First-principles data

DFT (PBEsol) predicts that Na2ZnO2 in I4/mmm, no. 139 has a polarization-averaged long-wavelength refractive index of 1.813.

DFT (PBEsol) predicts that YSc2Pt6Pd3 in C2/m, no. 12 has an enthalpy of formation of -1.0 eV per atom.

PET-MAD-S 1.6 (machine-learned potential) gives Cu5Si in P-62m (-3% uniaxial strain along [11-20], other dimensions held) a lowest zone-center optical phonon frequency (negative if imaginary) of 131.2 cm-1.

r2SCAN meta-GGA predicts that Si3Ge2Sn in Imm2 has an enthalpy of formation of 0.1 eV per atom.